- Zn2SnO4 (P4122) doped with 1.5×10^21 cm^-3 Cl on O sites (3.12% substitution), supercell with periodic neutral dopants, first shell 3 Zn and 1 Sn, lattice vectors of the undoped host (r2SCAN), local symmetry 1, scalar-relativistic (no SOC): TASK on r²SCAN geometries (remark: the same calculation in HSE06 missed its lab check) calculated change in the band gap (undoped host with as many electrons in jellium) -0.055 eV, rise of the absorption edge (undoped host with as many electrons in jellium) 1.244 eV, optical effective mass (undoped host with as many electrons in jellium) 0.481 m_e, unscreened plasma energy (undoped host with as many electrons in jellium) 2.10 eV
- F-43m BP with [Ge_B] = 2.7×10²¹ cm⁻³ (6.25% of B sites), non-SOC calculation, ordered array of neutral impurities, host at its undoped r2SCAN lattice constants: HSE06 on r²SCAN geometries (remark: this method missed its lab check) calculated change in the band gap (undoped host with as many electrons in jellium) -0.070 eV, optical effective mass (undoped host with as many electrons in jellium) 0.426 m_e, unscreened plasma energy (undoped host with as many electrons in jellium) 2.95 eV
- F-43m ZnTe with [I_Te] = 1.1×10²¹ cm⁻³ (6.25% of Te sites), periodically repeated neutral impurity, at the pure host's r2SCAN+rVV10 lattice constants, SOC not included: TASK on r²SCAN geometries (remark: the same calculation in HSE06 missed its lab check) calculated change in the band gap (undoped host with as many electrons in jellium) -0.040 eV
- F-43m InSb host with sulfur incorporated at 3.12% of the antimony lattice positions (4.5×10²⁰ cm⁻³), periodically repeated neutral impurity, at the pure host's r2SCAN+rVV10 lattice constants, SOC not included: LAK on r²SCAN geometries (remark: the same calculation in HSE06 missed its lab check) calculated change in the band gap (undoped host with as many electrons in jellium) -0.005 eV
- F-43m ZnTe with [Sb_Te] = 1.1×10²¹ cm⁻³ (6.25% of Te sites), periodically repeated neutral impurity, at the pure host's r2SCAN+rVV10 lattice constants, SOC not included: DFT (r2SCAN) (remark: the same calculation in HSE06 missed its lab check) calculated change in the band gap (undoped host with as many holes in jellium) 0.020 eV, rise of the absorption edge (undoped host with as many holes in jellium) 0.472 eV, optical effective mass (undoped host with as many holes in jellium) 0.547 m_e, unscreened plasma energy (undoped host with as many holes in jellium) 1.67 eV
- F-43m InAs host with tin incorporated at 3.12% of the arsenic lattice positions (5.6×10²⁰ cm⁻³), periodically repeated neutral impurity, at the pure host's r2SCAN+rVV10 lattice constants, SOC not included: LAK on r²SCAN geometries (remark: the same calculation in HSE06 missed its lab check) calculated change in the band gap (undoped host with as many holes in jellium) 0.005 eV, rise of the absorption edge (undoped host with as many holes in jellium) 0.357 eV, optical effective mass (undoped host with as many holes in jellium) 0.492 m_e, unscreened plasma energy (undoped host with as many holes in jellium) 1.25 eV
- InAlP2 (P-4m2) doped with magnesium to 6.8×10²⁰ cm⁻³ (6.25% of the indium sites), ordered-alloy model without spin-orbit coupling, periodic arrangement of neutral dopant atoms, undoped bulk r2SCAN cell dimensions: LAK on r²SCAN geometries (remark: the same calculation in HSE06 missed its lab check) calculated change in the band gap (undoped host with as many holes in jellium) 0.024 eV, optical effective mass (undoped host with as many holes in jellium) 0.705 m_e, unscreened plasma energy (undoped host with as many holes in jellium) 1.15 eV
- In-site-doped InGaZnO4 (R3m, Ta/(Ta + In) = 4 at.%, N_Ta = 4.9×10²⁰ cm⁻³), Ga/Zn layer-ordered crystal, periodic neutral dopants, pristine r2SCAN cell, no SOC: LAK on r²SCAN geometries (remark: the same calculation in HSE06 missed its lab check) calculated change in the band gap (undoped host with as many electrons in jellium) 0.012 eV, rise of the absorption edge (undoped host with as many electrons in jellium) 1.133 eV, optical effective mass (undoped host with as many electrons in jellium) 0.415 m_e, unscreened plasma energy (undoped host with as many electrons in jellium) 1.81 eV